DFT results

r2SCAN meta-GGA gives CeNiSi2 (space group Cmcm) a net magnetic moment μ of 0.00 μ_B/atom.
r2SCAN meta-GGA gives Ni2TiAl (space group P6_3/mmc) a net magnetic moment μ of 0.00 μ_B/atom.
r2SCAN meta-GGA predicts that Pd4PtSnP (space group P4/nmm) has a net magnetic moment μ of 0.00 μ_B/atom.
r2SCAN meta-GGA predicts that ZrSn2O6 (space group Pbcn) has a net magnetic moment μ of 0.00 μ_B/atom.